We ran HSE06@PBE on Sr2SiCO6 (R32) (+3% biaxial strain in the (0001) plane) and found that its calculated direct band gap is 5.043 eV. We ran PBE on monoclinic MnFe2Co (P2/m, #10) ((001) biaxial strain, ε = -1%) and found that its total magnetic moment per atom is 1.97 μB/atom.